DFT results

With one-shot HSE06 on r²SCAN+rVV10 orbitals and geometries, we obtain for a vacuum-separated HfO2 (211) slab containing 2 cation planes and constructed from the antipolar orthorhombic structure (space group Pbca) (indexed with a = 10.0 Å, b = 5.2 Å, c = 5.0 Å, no adsorbates) (remark: not checked against measurements) a surface energy σ (mean of both faces) of 1.24 J/m2, an energy with respect to the bulk monoclinic (P21/c) phase of 922.3 meV per cation and a relative energy of the parent bulk polymorph, referenced to bulk monoclinic P21/c of 56.9 meV per cation.